Computed values

[PBEsol (partly with r2SCAN force constants) + T-matrix and Boltzmann transport] 4H-silicon carbide, C-site Pt (Pt_{C}), 1×10²⁰ cm⁻³ defects of charge +2 on quasi-cubic C sites of the 4H lattice, ignoring scattering by free carriers (remark: the same calculation in r2SCAN missed its lab check on dopants that give free carriers; the defect's scattering is probably a little low; from a small supercell, whose images affect the defect strongly): mean phonon-defect scattering rate (2 THz) = 160 ns⁻¹, mean phonon-defect scattering rate (3 THz) = 770 ns⁻¹, mean phonon-defect scattering rate (4 THz) = 63 ns⁻¹, mean phonon-defect scattering rate (6 THz) = 49 ns⁻¹, mean phonon-defect scattering rate (8 THz) = 130 ns⁻¹, mean phonon-defect scattering rate (12 THz) = 160 ns⁻¹
[PBEsol (partly with r2SCAN force constants) + T-matrix and Boltzmann transport] diamond (carbon), Gd substitutional (Gd_{C}), net charge -1 per defect, number density 1 x 10^20/cm^3, scattering by free charge carriers excluded (remark: the same calculation in r2SCAN missed its lab check on dopants that give free carriers; from a small supercell, whose images affect the defect strongly): mean phonon-defect scattering rate (4 THz) = 45 ns⁻¹, mean phonon-defect scattering rate (6 THz) = 24 ns⁻¹, mean phonon-defect scattering rate (8 THz) = 36 ns⁻¹, mean phonon-defect scattering rate (12 THz) = 96 ns⁻¹, mean phonon-defect scattering rate (16 THz) = 180 ns⁻¹, mean phonon-defect scattering rate (24 THz) = 140 ns⁻¹
[HSE06 (partly with r2SCAN force constants) + T-matrix and Boltzmann transport] alpha-aluminium oxide, O-site P (P_{O}), net charge -1 per defect, number density 1 x 10^20/cm^3, scattering by free charge carriers excluded (remark: the same calculation in r2SCAN missed its lab check on dopants that give free carriers; the defect's scattering is probably a little low): mean phonon-defect scattering rate (2 THz) = 1.5 ns⁻¹, mean phonon-defect scattering rate (3 THz) = 9.2 ns⁻¹, mean phonon-defect scattering rate (4 THz) = 46 ns⁻¹, mean phonon-defect scattering rate (6 THz) = 270 ns⁻¹, mean phonon-defect scattering rate (8 THz) = 220 ns⁻¹, mean phonon-defect scattering rate (12 THz) = 230 ns⁻¹